DFT results

According to DFT (PBE), ErCoSn (Pnma) has a density of 9.72 g/cm³, a signed distance to the hull of all other phases (positive above) of 5 meV/atom and a D(E_F) of 0.81 per eV per atom.
According to r2SCAN+rVV10, Mn3Cs2Te4 (Ibam) has a density of 5.00 g/cm³, a signed distance to the hull of all other phases (positive above) of -85 meV/atom and an E_coh of 3.39 eV/atom.